crystal; space group; system; functional; remark; work function [eV]
La2MgY(110) slab; P4mm; 5.2 Å film; HSE06; -; 2.79
AlMoRh2(110) slab; P4/mmm; 9.9 Å film; vdW-DF-cx; -; 4.76
GeInTe3; -; P(Te) in a sheet, 16.7% P; PBEsol; doubtful; 5.21
Pt3Pd2Ga; C2/m; (010) surface, 4.2 Å film; HISS; -; 5.10